With r2SCAN molecular dynamics, we obtain for one impact of a neutral 25 eV Ar atom on α-cristobalite SiO₂(101) at a coverage of 4.9 Cl/nm² (normal incidence, impact parameters 1.52 Å to Cl (1.5 Å above the surface) and 1.48 Å to Si (0.5 Å below), slab at 0 K, depth measured from the topmost host atom, positive inward) (remark: one trajectory, not a mean) a depth coordinate of the projectile at time 1.2 fs of -4.85 angstrom, a depth coordinate of the projectile at time 7.1 fs of -4.20 angstrom, a depth coordinate of the projectile at time 13 fs of -3.56 angstrom, a depth coordinate of the projectile at time 19 fs of -2.92 angstrom, a depth coordinate of the projectile at time 25.3 fs of -2.33 angstrom and a depth coordinate of the projectile at time 26.7 fs of -2.21 angstrom.